DFT results

Within LDA, Ni2 Re1 Sn1 (Fm-3m) is found to have a D(E) averaged from about 0.2 eV below to about 0.2 eV above E_F of 1.493 states/eV per atom, an average Fermi velocity of 1.915 10⁵ m/s and a maximum atom-resolved spin moment of 0.000 Bohr magnetons.
Ge2 Sr1 (I4/mmm) was studied in GGA-PBE, where its D(E) averaged from about 0.2 eV below to about 0.2 eV above E_F equals 0.503 states/eV per atom, its average Fermi velocity equals 4.837 10⁵ m/s, its elastic constant C11 equals 38.61 GPa, its elastic constant C12 equals 16.98 GPa, its elastic constant C13 equals -0.15 GPa and its elastic constant C33 equals 121.4 GPa.